Formula; Space group; Case; Theory; Remark; Result
amorphous Al2O3 with 7.2 OH per nm²; -; "Mo(CO)6 adsorbed on a full inhibitor layer of pivalic acid (bound by tBuCOOH + OH* → C5H9O2* + H2O; 3.6 per nm²), 1.11 nm² cell, gas at 10 Pa"; transition-state theory on HSE06-D3(BJ)//r²SCAN+rVV10; "not checked against measurements; one patch of a glass that a learned potential made; the slab has a lower form; with estimated vibrations"; log10 θeq of the intact molecule at 250 °C, neglecting reactions -9.5
amorphous InGaZnO4; -; "Ga atom (bonded to 5 O; 3.35 Å from the defect) at an O vacancy (charge +2; the missing O was bonded to 2 In and 2 Zn; nearest metals Zn at 2.1 Å, In at 2.3 Å, In at 2.4 Å, Zn at 2.6 Å and Ga at 3.2 Å)"; r²SCAN; "such values missed their lab check; a learned potential made the glass"; "⁷¹Ga quadrupole coupling constant (C_Q) -15.1 MHz; quadrupolar asymmetry parameter ηQ 0.38"
incoming O atom adsorbed on Ir(111) with 7.4 O per nm² already on the surface; -; surface cell area 1.61 nm²; rev-vdW-DF2; "this method missed its lab check on clean surfaces; the clean surface's cell may differ in width"; adsorption energy difference from the bare surface (positive if weaker) 0.70 eV
amorphous HfO2 surface bearing 6.7 OH groups per nm²; -; "reaction O-H* + Hf(NEtMe)4 → O-Hf(NEtMe)3* + HNEtMe (Hf(NEtMe)4 = tetrakis(ethylmethylamido)hafnium) at a full inhibitor layer of butanethiol (bound by BuSH + OH* → C4H9S* + H2O; 3.3 per nm²), 1.19 nm² supercell"; r²SCAN+rVV10; "not checked against measurements; a surface atom is drawn up, over an unknown barrier; one patch of a glass that a learned potential made"; reaction energy before product desorption, relative to the separated reactants -0.50 eV
amorphous Ga-Zn oxide (Ga:Zn = 1:5); -; O atom (neighbours Ga at 1.85 Å (which has 4 O), Zn at 1.88 Å (4 O), Zn at 1.91 Å (4 O)), defect-free, quenched sample 2; r²SCAN ΔSCF; "not checked against measurements; a learned potential made the glass"; XPS chemical shift ΔEb of the O 1s level relative to its mean in the defect-free film -0.05 eV
one Sb atom on free-standing graphene with a divacancy whose 4 rim atoms are replaced by N and O in turn; -; -; HSE06+rVV10 on r²SCAN+rVV10 geometries; not checked against measurements; barrier to cross the sheet from its landing position 2.47 eV
a-GaZnO (Ga:Zn = 1:1); -; "O atom (neighbours Ga at 1.94 Å (which has 5 O), Ga at 1.97 Å (4 O), Ga at 2.13 Å (5 O), Zn at 2.28 Å (4 O); 1.9 Å from the defect) at an O vacancy (charge +1; the missing O was bonded to 1 Ga and 3 Zn; nearest metals Zn at 1.9 Å, Zn at 2.0 Å, Zn at 2.1 Å, Ga at 2.1 Å and Ga at 3.2 Å)"; r²SCAN; "not checked against measurements; a learned potential made the glass; this form is never the stable one in HSE06"; "isotropic component of the ¹⁷O hyperfine tensor -84.0 MHz; smallest-magnitude principal component of the oxygen-17 hyperfine interaction -74.0 MHz; oxygen-17 principal hyperfine parameter A of intermediate magnitude -75.0 MHz; oxygen-17 principal hyperfine parameter A of largest magnitude -104 MHz"
Hf5CuPb3; P63/mcm; after r2SCAN structural relaxation; r²SCAN with spin–orbit coupling; -; "areal ballistic conductance for transport normal to the (0001) plane 0.576 ×10¹⁵ S/m²; areal ballistic conductance for transport normal to the (10-10) plane 0.192 ×10¹⁵ S/m²; areal ballistic conductance for transport normal to the (11-20) plane 0.191 ×10¹⁵ S/m²; areal ballistic conductance for transport normal to the (10-11) plane 0.475 ×10¹⁵ S/m²"